Calculated properties

Formula & Space group & Case & Method & Remark & Result \\
\hline
Si (001) (2×1 phase, H-capped elsewhere) & - & band of the symmetric Ge-H stretch of GeH3 bonded to Sn (one mode per cell) at the reacting site after the step Ge2H6(g) → GeH3* + GeH3* (at the two atoms of one dimer (bare Si and bare Sn)), 2.4 nm² surface cell & rev-vdW-DF2 & the product may have lower forms & harmonic vibrational wavenumber ν̃ 2041 1/cm \\
reaction AlCpCl2* → AlCpCl* + Cl* on Al-terminated NiAl(100) & - & - & rev-vdW-DF2 & this method missed its lab check; an adsorbate's ring lies on the surface, and has nearly left its metal & reaction barrier measured from the adsorbed reactant 0.32 eV \\
R3m phase of InGaZnO₄ with fluorine impurities occupying 1% of the oxygen lattice sites (4.9×10²⁰ per cm³) & - & Ga, Zn in separate layers, ordered array of neutral dopants, site adjacent to 1 Ga and 3 Zn atoms, undoped-host r2SCAN cell, site point group 3m, SOC off & r2SCAN & not checked against measurements; another form is close in energy, and other methods may prefer it & E_F − E_C 0.783 eV \\
monoclinic ZrO2 & P21/c & As on Zr's site, net spin 1 μB at charge -2 and 0 μB at charge -3 & r2SCAN & one charge is never the lowest (negative U); the same atoms are lower as another defect; such energies were too low in their lab check & vertical optical transition energy for electron ionization at q = -3 1.17 eV \\